Simulation summary

r2SCAN+rVV10 gives the etch step (*Si)2CF2 + F(g) → (*Si)CF3 + *Si• (F• breaking the C-Si back bond, from the C side; once the site has reacted with 1 F2; C in place of the reacting Si atom) on (2×1) Si(100) with F on every dimer atom, one each (1.18 nm² surface cell) (remark: its electronic state is in doubt) a ΔE_ZPE for the reaction, from isolated reactants to product of 0.10 eV. HSE predicts that substitutional C on an O site near the amorphous HfO2/amorphous InGaZnO4 interface (in the amorphous InGaZnO4, 1.0 Å away from interface 2) (remark: one site in one model; one charge is only metastable; the glass itself may hold the carrier; this method missed its lab check) has a Fermi level above the amorphous InGaZnO4 VBM at which charge states +4 and -2 have equal formation energy of 3.32 eV, a Fermi level above the amorphous InGaZnO4 VBM at which charge states 0 and -1 have equal formation energy of 3.43 eV and a Fermi level above the amorphous InGaZnO4 VBM at which charge states -1 and -2 have equal formation energy of 3.11 eV. r2SCAN+rVV10 gives the etch step *Ta + *OH + HF(g) + NH3(g) → *Ta-F + H2O(g) + NH3(g) (HF turning OH into H2O, with NH3 as the proton's relay) on amorphous Ta2O5 with 4.7 OH per nm² (at a site with one Ta that starts bonded to O at 1.88, O at 1.89, O at 1.90, O at 1.91 and O at 2.05 Å, 1.27 nm² cell) (remark: not checked against measurements; a better way to the gas may need less; a higher saddle may lie on the way; one patch of a glass that a learned potential made; the saddle covers only a later part of the step; the surface is metastable, as it has a lower form) an overall activation barrier including desorption (largest uphill energy difference from any state to a later one) of 1.64 eV. DD-r2SCAN gives substitutional vanadium on the Ga site in monoclinic gallium(III) oxide (most stable geometry for each charge state) (remark: not checked against measurements) a relaxation volume of the defect with charge +1, electron chemical potential at the VBM of -0.6 Å3 and a relaxation volume ΔV_rel of the +1 charge state, Fermi energy at the conduction band edge of 6.5 Å3.